Calculated properties

Formula  System  Method  Remark  Lowest segregation energy E_seg,min with respect to the most stable solute site in bulk Ru (negative if bound) [eV]
(213̄1) twin in hcp Ru with Sn atoms at the boundary  1.07 solute atoms per nm²  DFT-PBEsol  the same calculation in r2SCAN missed its lab check  -1.24